{"compound": "BaSbO(BO3)", "space_group": "Pnma", "system": "N_O defect, Wyckoff 8d, x = 0.21, y = 0.51, z = 0.39", "method": "HSE06", "donor level (+1/0) above E_v [eV]": 1.07, "donor ionization energy (+1/0) [eV]": 3.76, "acceptor ionization energy (0/-1) [eV]": 1.39, "acceptor level (0/-1) below E_c [eV]": 3.45}
{"compound": "ordered Hf0.5Zr0.5O2", "space_group": "Pc", "system": "Y_Hf defect, ordered alloy structure", "method": "HSE06", "remark": "the host may rearrange around Y_Hf(+1)", "donor level (+1/0) above E_v [eV]": 0.47, "donor ionization energy (+1/0) [eV]": 5.11}